First-principles data

LaTa₃O₉ (lanthanum tantalum oxide) (C2/m, #12) was studied in DFT-r2SCAN (remark: has imaginary modes; without LO-TO splitting), where its highest-frequency Γ mode without LO–TO splitting equals 974 cm-1.
Within DFT-r2SCAN, MoSI (F-43m, #216) (remark: without LO-TO splitting) is found to have a highest-frequency Γ mode without LO–TO splitting of 451 cm-1.